## SrTbAuTe3 (Cmcm)
r²SCAN+rVV10 results
conduction-band effective mass: 0.71 m_e

## RbThS2F (P21/m)
r²SCAN+rVV10 results
conduction-band effective mass: 1.40 m_e

## PrZn2PN4 (I-42m)
DFT-r2SCAN results
conduction-band effective mass: 0.32 m_e

## Na3Y2NpSe6 (C2/m)
r²SCAN+rVV10 results
conduction-band effective mass: 0.52 m_e

## type-II clathrate Ge (Fd-3m)
DFT-r2SCAN results
conduction-band effective mass: 0.20 m_e
expt.: Ge (diamond, Fd-3m): electron mass = 0.56 m_e (density-of-states average)

## Sr2VO(AsO4)2 (Cc)
r²SCAN+U results
conduction-band effective mass: 3.50 m_e

## Fr3MoH8 (I-42m)
DFT-r2SCAN results
conduction-band effective mass: 1.30 m_e

## NiCo2AsO6 (R3)
r²SCAN+U results
conduction-band effective mass: 11.00 m_e

## RbCuZnSe2 (Cmme)
r²SCAN+rVV10 results
conduction-band effective mass: 0.30 m_e

## C6H12O14P2Zn (P-1)
r²SCAN+rVV10 results
conduction-band effective mass: 4.10 m_e

## Fe(SeO4)F (P-1)
r²SCAN+U results
conduction-band effective mass: 12.00 m_e

## ScAm2TaO7 (Imma)
DFT-r2SCAN results
conduction-band effective mass: 13.00 m_e

## BiTaO4 (C2/c)
DFT-r2SCAN results
conduction-band effective mass: 1.70 m_e

## Zn2NiWO6 (P21/c)
r²SCAN+U results
conduction-band effective mass: 2.00 m_e

## LaCuSnS3 (P21/m)
DFT-r2SCAN results
conduction-band effective mass: 0.93 m_e

## (N2H6)Cl2 (Pa-3)
r²SCAN+rVV10 results
conduction-band effective mass: 0.73 m_e

## C4H6F4O2 (P21/c)
r²SCAN+rVV10 results
conduction-band effective mass: 1.00 m_e

## Cs2PbHgO4 (C2)
DFT-r2SCAN results
conduction-band effective mass: 0.60 m_e

## LiP4N7 (Pmn21)
DFT-r2SCAN results
conduction-band effective mass: 1.50 m_e

## Ra2GeF8 (C2/m)
DFT-r2SCAN results
conduction-band effective mass: 0.51 m_e

## KZnPuSe3 (Cmcm)
r²SCAN+rVV10 results
conduction-band effective mass: 4.20 m_e

## Tl2TiS3 (P21/m)
r²SCAN+rVV10 results
conduction-band effective mass: 1.70 m_e

## RbK2Tl3Cl6 (C2/m)
r²SCAN+rVV10 results
conduction-band effective mass: 0.50 m_e

## Sr3CrN4 (Pmn21)
DFT-r2SCAN results
conduction-band effective mass: 1.80 m_e

## PbCrO(BO3) (Pnma)
r²SCAN+U results
conduction-band effective mass: 1.50 m_e

## MgGeF6 (R-3)
DFT-r2SCAN results
conduction-band effective mass: 0.66 m_e

## LiCuNp2O2Te2 (P-4m2)
DFT-r2SCAN results
conduction-band effective mass: 2.80 m_e

## Li3Y3VS8 (R-3m)
DFT-r2SCAN results
conduction-band effective mass: 11.00 m_e

## C7H6S5 (P-1)
r²SCAN+rVV10 results
conduction-band effective mass: 2.00 m_e

## RbMnSbCl6 (P312)
r²SCAN+U+rVV10 results
conduction-band effective mass: 2.00 m_e

## HoFeO3 (Pnma)
r²SCAN+U results
conduction-band effective mass: 3.80 m_e

## C28H20N6 (P-1)
r²SCAN+rVV10 results
conduction-band effective mass: 5.50 m_e